Formula	Case	Method	Remark	Result
F/Si(100) at a coverage of 16.9 nm⁻² (substrate initially bare with p(2×2) buckled dimers)	recoil ejection of F from the surface, kick along the outward normal to the F atom, which has 1 F-Si bond to the surface and is outermost, 1.18 nm² cell at 0 K, one trajectory after a recoil of 4.419 eV	r2SCAN molecular dynamics	may be off, as the trajectory didn't conserve energy well	gain in potential energy (at 8.28 fs) 0.87 eV; gain in potential energy (at 18.48 fs) 1.84 eV; gain in potential energy (at 44.38 fs) 2.74 eV; gain in potential energy (at 58.98 fs) 3.40 eV; gain in potential energy (at 129.97 fs) 2.98 eV; gain in potential energy (at 168.86 fs) 3.12 eV
reconstructed, initially unterminated m-HfO2(001) with 2 F substituting for each O (0.9 per nm²)	recoil ejection of F from the surface, kick along the outward normal to the F atom, which has 2 F-Hf bonds to the surface and is outermost, 1.06 nm² cell at 0 K, one trajectory after a recoil of 8.717 eV	r2SCAN molecular dynamics	the fragment may still share charge with the slab where its flight was stopped	gain in potential energy (at 5.85 fs) 1.08 eV; gain in potential energy (at 12.29 fs) 2.77 eV; gain in potential energy (at 18.37 fs) 3.93 eV; gain in potential energy (at 26.67 fs) 4.98 eV; gain in potential energy (at 36.1 fs) 5.68 eV; gain in potential energy (at 46.57 fs) 6.07 eV